Compound; Space group; System; Theory; Remark; Calculated band gap [eV]; measured
NbCoNiAl; F-43m; -; mBEEF; -; 0.00; -
SrCaTi2F10; C2; -; GW (G0W0@r2SCAN); -; 4.83; -
ZrMo2SiC4; P3m1; +0.5% (10-10) biaxial strain; DFT (PBEsol); -; 0.00; -
SnZnS2; P63mc; -; r2SCAN+rVV10; -; 0.61; -
BaSeWO6; P3; -; RS-DDH; -; 5.61; -
ZrTiSnS6; P3m1; +2% [11-20] uniaxial strain; mTASK; doubtful: the differences between the cells may be largely numerical noise or rounding; 1.21; -
Na4PdPtSe4; Cm; -; HSE06 hybrid DFT; -; 1.49; -
Cs2Li4Br5Cl; I-42m; at p = 1 GPa; HSE06 hybrid DFT; -; 6.01; -
Zn3HgTe4; R3m; -; HSE06 hybrid DFT; -; 1.22; -
AlNbO4; Pnc2; -; DFT-LDA; -; 3.07; -
Nb3VNi8; Immm; -; r2SCAN meta-GGA; -; 0.00; -
In2TeS; Pmn21; -; HSE12; -; 1.40; -
YSi; P21/m; -; WC; -; 0.00; YSi (Cmcm): band gap = 0 eV (metallic, no gap)
NiAsS; Pmn21; -; HSE03+SOC; -; 0.00; -
Zn3NCl2I; Pm; -; DFT (PBEsol); -; 1.37; -
Co2FePd5; I4/mmm; -; PBEsol+DMFT; -; 0.00; -
Mg2BiSbO6; R-3; -; HSE06 hybrid DFT; -; 3.83; -
CdPd2Cu; Fm-3m; -; HSE06 hybrid DFT; -; 0.00; -
Sc2HfN3; I4/mmm; -; vdW-DF-C09; -; 0.00; -
K2GeCl6; I4/m; shear strain of +3% between the [100] and [001] directions; HISS+SOC; -; 3.94; -
MgZn2SeTe2; Imm2; +2.25% shear strain between [100] and [010]; TASK; -; 3.17; -
Hf2TiSeS5; P1; -; HSE03; -; 1.09; -
Li3BrICl; Cc; +1.5% (100) biaxial strain; HSE06 hybrid DFT; -; 5.47; -
TiMo2TaSi4; Pmm2; +3% [010] uniaxial strain; HISS; -; 0.00; -